Computed values

rev-vdW-DF2 gives VMo2W3 (P4/mmm) an average volume per atom of 15.4 Å³/atom.